At the r2SCAN level, a P_{Se} center (next to 3 Mg and 3 Pb) in monoclinic MgPbSe2 in C2/m (substitution level 1/16) shows an energy of substitution of 2.1 eV.
At the rev-vdW-DF2 level, a Se_{Cl} center (site 1 of 3) in orthorhombic ordered RuCl2.5Br0.5 in Amm2 (substitution level 1/20) (remark: doubtful: it includes the strain energy of another functional's geometry) shows an energy of substitution of 1.0 eV.
According to rev-vdW-DF2, a Nb_{Ta} center in orthorhombic TaRhSi in Pnma (substitution level 1/8) (remark: doubtful: it includes the strain energy of another functional's geometry) has an energy of substitution of -0.1 eV.
According to vdW-DF2, a C_{N} center (site 4 of 6) in trigonal HfZr4MoN6 in P3m1 (substitution level 1/24) (remark: doubtful: it includes the strain energy of another functional's geometry) has an energy of substitution of 1.6 eV.
At the HSE06 level, Cu substituting for In in TiAl3-type Pd3In in I4/mmm (1 in 8) (remark: doubtful) shows an energy of substitution of 2.2 eV.
At the PBEsol level, a Ga_{Co} center in melilite Sr2CoGe2O7 (substitution level 1/4) shows an energy of substitution of -1.7 eV.
According to BLYP, a Zn_{Si} center in tetragonal NaAlSi in P4/nmm (substitution level 1/8) (remark: doubtful: it includes the strain energy of another functional's geometry) has an energy of substitution of 0.6 eV.
According to HSE06, a Ta_{Sc} center in tetragonal ScAg2Sb in P4/mmm (substitution level 1/8) (remark: doubtful) has an energy of substitution of 2.8 eV.
According to PET-OMat-S (machine-learned potential), an Al_{As} center in a sheet of Co2AsTe2 (substitution level 1/7) has an energy of substitution of 0.1 eV.
According to PBEsol, F substituting for B in VB2 in P-3m1 (1 in 36) has an energy of substitution of 3.2 eV.
According to r2SCAN, a Sn_{Al} center in tetragonal La3Al2O7 in I4/mmm (substitution level 1/8) has an energy of substitution of 7.0 eV.
According to HSE06, a Sc_{Zr} center in cubic ZrCuGa in F-43m (substitution level 1/8) has an energy of substitution of 0.3 eV.
According to r2SCAN+SOC, a Zn_{Ga} center in MAX-phase Ta2GaC (substitution level 1/8) (remark: doubtful: it includes the strain energy of another functional's geometry) has an energy of substitution of 0.4 eV.
At the r2SCAN+rVV10 level, an Al_{Sn} center (site 2 of 2) in orthorhombic ordered Sn0.25Si0.25Ge0.5 in Pmc2_1 (substitution level 1/8) (remark: doubtful) shows an energy of substitution of -0.2 eV.
According to MACE-MPA-0 (machine-learned potential), a Cl_{S} center (next to 4 Cd) in trigonal ordered Cd0.5Hg0.5S in P3m1 (substitution level 1/16) has an energy of substitution of -0.4 eV.
At the r2SCAN level, a P_{Se} center (site 3 of 5) in trigonal TiSn4S5Se5 in P3m1 (substitution level 1/15) (remark: doubtful: it includes the strain energy of another functional's geometry) shows an energy of substitution of 2.1 eV.
According to LDA, a Sr_{U} center in tetragonal UIr2Si2 in I4/mmm (substitution level 1/6) (remark: doubtful: it includes the strain energy of another functional's geometry) has an energy of substitution of -0.4 eV.
At the PBEsol level, Mn substituting for Cu in AuCu3 in P63/mmc (1 in 18) shows an energy of substitution of 0.3 eV.
At the LDA level, a Nb_{Mo} center in orthorhombic H2MoO3Cl2 in Pmn2_1 (substitution level 1/4) (remark: doubtful: it includes the strain energy of another functional's geometry) shows an energy of substitution of -0.1 eV.
According to HSE06, a Ca_{Mg} center (10-fold site) in orthorhombic Mg5YPt in Cmcm (substitution level 1/30) has an energy of substitution of 0.2 eV.
At the HSE06 level, a Sc_{Mo} center in trigonal molybdenum mononitride (MoN) in P3m1 (substitution level 1/18) shows an energy of substitution of -4.0 eV.
At the PBEsol level, a Nb_{Hf} center in hexagonal La3HfBi5 in P6_3/mcm (substitution level 1/4) shows an energy of substitution of 1.0 eV.
According to vdW-DF2, a K_{Cs} center in tetragonal CsLiCdTe2 in I-4m2 (substitution level 1/9) (remark: doubtful: it includes the strain energy of another functional's geometry) has an energy of substitution of 0.4 eV.
According to PBEsol, an Ag_{Pd} center (site 2 of 2) in orthorhombic NaPd3Ge2 in Imma (substitution level 1/18) has an energy of substitution of 1.1 eV.
At the PBEsol level, a Bi_{Sn} center in hexagonal La3Y2Sn3 in P6_3/mcm (substitution level 1/12) shows an energy of substitution of -0.2 eV.
According to PBEsol, a C_{S} center (3-fold site) in cubic Al5S8 in F-43m (substitution level 1/32) has an energy of substitution of 1.6 eV.
At the SevenNet-0 (machine-learned potential) level, a Zn_{Mg} center in tetragonal Mg2PdBi in P4/mmm (substitution level 1/16) shows an energy of substitution of 0.4 eV.
At the r2SCAN+D3(BJ) level, a Ti_{Sc} center (site 3 of 4) in orthorhombic YSc7N8 in Pmmm (substitution level 1/14) shows an energy of substitution of 0.6 eV.
According to r2SCAN, Au substituting for Pt (next to 6 Y) in Y6Pt13Ga4 in Im-3m (1 in 26) has an energy of substitution of 1.1 eV.
According to PBEsol, a Ti_{Zr} center (next to 8 In, 1 Mg and 3 Zr) in triclinic MgZr5In6 in P-1 (substitution level 1/10) has an energy of substitution of 0.4 eV.
According to r2SCAN+rVV10, a Pt_{Ni} center in rhombohedral Pd3Ni3In14 in R3m (substitution level 1/6) has an energy of substitution of -1.1 eV.
According to r2SCAN+D3(BJ)-ATM, a N_{O} center (site 2 of 3) in monoclinic GeS2O8 in C2/m (substitution level 1/24) (remark: doubtful: it includes the strain energy of another functional's geometry) has an energy of substitution of 5.1 eV.